Calculations on the Ge(110) surface with each top-layer Ge bonded to one H, after 4.4 O/nm² are adsorbed (1.36 nm² cell) with r²SCAN+rVV10 (remark: from a provisional projection) yield a pre-modification mean ICOHP of the Ge-Ge back bonds that survive, at surface Ge that becomes bonded to 1 added O of -5.32 eV and a final-state average ICOHP of the unbroken back bonds to Ge of surface Ge atoms having 1 added O neighbours of -5.36 eV.